DFT results

When the gas-phase ion-pair formation e⁻ + AlH(OtBu) → Al(OtBu)⁺ + H⁻ + e⁻ is calculated with B2GP-PLYP-D3(BJ)//ωB97X-D3(BJ) (remark: not checked against measurements), the thermochemical onset at 0 K is 9.28 eV.
When the gas-phase dissociative electron attachment e⁻ + Ti(MeCp)F3 → Ti(MeCp)F2⁻ + F is calculated with PBE0-D3(BJ)//ωB97X-D3(BJ) (remark: not checked against measurements; a ground state's spin is unsure), the thermochemical onset at 0 K is 4.67 eV.
When the SnF + I⁺ + 2e⁻ channel in the electron ionization of gas-phase SnFI is calculated with CCSD(T)//ωB97X-D3(BJ) (remark: not checked against measurements), the thermochemical onset at 0 K is 13.00 eV.
We ran B2GP-PLYP-D3(BJ)//ωB97X-D3(BJ) on the gas-phase DEA reaction LaO(OH) + e⁻ → La(OH)⁻ + O (remark: not checked against measurements; spin-contaminated) and found that its thermochemical onset at 0 K is 6.76 eV.
We ran B2GP-PLYP-D3(BJ)//ωB97X-D3(BJ) on the gas-phase dissociative electron attachment e⁻ + FeH2 → FeH⁻ + H (remark: not checked against measurements) and found that its thermochemical onset at 0 K is 2.22 eV.
We ran ωB97M-V//ωB97X-D3(BJ) on the gas-phase dissociative ionization e⁻ + Ti(NH2)2(NMe2) → Ti(NH2)(NMe2)⁺ + NH2 + 2 e⁻ (remark: not checked against measurements) and found that its thermochemical onset at 0 K is 10.09 eV.
We ran CCSD(T)//ωB97X-D3(BJ) on the electron-induced dipolar dissociation of gaseous WOBr4 into Br⁻ and WOBr3⁺ (remark: not checked against measurements; some of this molecule's thresholds have a large triples correction) and found that its thermochemical onset at 0 K is 6.55 eV.
We ran ωB97M-V//ωB97X-D3(BJ) on the gas-phase DEA reaction HfClBr + e⁻ → HfBr⁻ + Cl (remark: not checked against measurements; spin-contaminated) and found that its thermochemical onset at 0 K is 4.75 eV.
We ran B2GP-PLYP-D3(BJ)//ωB97X-D3(BJ) on the gas-phase dissociative electron attachment e⁻ + Zr(MeCp)(OMe) → Zr(OMe)⁻ + MeCp (remark: not checked against measurements; spin-contaminated) and found that its thermochemical onset at 0 K is 4.37 eV.
When the gas-phase ion-pair formation e⁻ + WI → W⁺ + I⁻ + e⁻ is calculated with r2SCAN-D4//ωB97X-D3(BJ) (remark: not checked against measurements; includes a large, rough spin-orbit shift), the thermochemical onset at 0 K is 7.82 eV.
We ran PBE0-D3(BJ)//ωB97X-D3(BJ) on the gas-phase dissociative ionization e⁻ + GaF3(NCMe) → GaF2(NCMe)⁺ + F + 2 e⁻ (NCMe: acetonitrile) (remark: not checked against measurements) and found that its thermochemical onset at 0 K is 12.20 eV.
We ran B2GP-PLYP-D3(BJ)//ωB97X-D3(BJ) on the gas-phase dissociative electron attachment e⁻ + GeH(OMe) → Ge(OMe)⁻ + H (remark: not checked against measurements) and found that its thermochemical onset at 0 K is 2.21 eV.